Calculated properties

1. the gas-phase dissociation SiH2BrI⁺ → SiHBrI⁺ + H: ωB97M-V//ωB97X-D3(BJ) (remark: not checked against measurements) dissociation energy at 0 K 1.55 eV
2. CHFBrI⁺(g) dissociating from its rearranged geometry to CFBrI(g) and H⁺(g): ωB97M-V//ωB97X-D3(BJ) (remark: not checked against measurements) dissociation energy at 0 K 7.84 eV
3. gas-phase dissociation GeMe(OMe)⁻ → GeMe + OCH3⁻: ωB97M-V//ωB97X-D3(BJ) (remark: not checked against measurements) dissociation energy at 0 K 2.67 eV
4. gas-phase dissociation tBuSH⁺ → CH3C(CH2)(CH3)SH⁺ (rearranged) + H, parent molecule: tert-butanethiol: ωB97M-V//ωB97X-D3(BJ) (remark: not checked against measurements) dissociation energy at 0 K 1.49 eV
5. gas-phase dissociation SeEtF⁺ → SeEt + F⁺: ωB97M-V//ωB97X-D3(BJ) (remark: not checked against measurements) dissociation energy at 0 K 12.10 eV
6. gas-phase dissociation LaH(NHMe)2⁺ (rearranged) → La(NHMe)2⁺ (rearranged) + H: ωB97M-V//ωB97X-D3(BJ) (remark: not checked against measurements) dissociation energy at 0 K 1.56 eV
7. the gas-phase dissociation PdO(OH)⁺ → Pd(OH)⁺ + O: ωB97M-V//ωB97X-D3(BJ) (remark: not checked against measurements; unsure, as CCSD(T) disagrees; spin-contaminated) dissociation energy at 0 K 1.49 eV
8. gas-phase reaction GeCl3(OSiH3)⁻ → GeCl3⁻ + SiH3O: ωB97M-V//ωB97X-D3(BJ) (remark: not checked against measurements) dissociation energy at 0 K 2.21 eV
9. gas-phase dissociation ZrCp(NH2)⁺ → ZrCp + NH2⁺: ωB97M-V//ωB97X-D3(BJ) (remark: not checked against measurements; a ground state's spin is unsure) dissociation energy at 0 K 9.92 eV
10. the gas-phase dissociation tBuOH⁺ → CH3C(CH2)(CH3)OH⁺ (rearranged) + H, parent molecule: tert-butanol: ωB97M-V//ωB97X-D3(BJ) (remark: not checked against measurements) dissociation energy at 0 K 0.49 eV
11. gas-phase dissociation TiCpMe3⁺ (rearranged) → TiCpMe2 + CH3⁺: ωB97M-V//ωB97X-D3(BJ) (remark: not checked against measurements) dissociation energy at 0 K 5.74 eV
12. gas-phase dissociation MgCl(OSiMe3)⁺ → MgCl + OSiMe3⁺ (rearranged): ωB97M-V//ωB97X-D3(BJ) (remark: not checked against measurements) dissociation energy at 0 K 1.95 eV
13. the gas-phase dissociation Si(O)H(OH)⁺ → Si(O)H + OH⁺: ωB97M-V//ωB97X-D3(BJ) (remark: not checked against measurements) dissociation energy at 0 K 7.94 eV
14. removal of one neutral oxygen atom from Zr(O)H⁺ in vacuum to leave ZrH⁺: ωB97M-V//ωB97X-D3(BJ) (remark: not checked against measurements; unsure, as CCSD(T) disagrees) dissociation energy at 0 K 7.36 eV
15. the gas-phase dissociation TiFCl⁻ → TiF + Cl⁻: ωB97M-V//ωB97X-D3(BJ) (remark: not checked against measurements; a ground state's spin is unsure) dissociation energy at 0 K 2.61 eV
16. gas-phase dissociation MoCl3(NEt2)⁺ → MoCl2(NEt2) + Cl⁺: ωB97M-V//ωB97X-D3(BJ) (remark: not checked against measurements) dissociation energy at 0 K 8.82 eV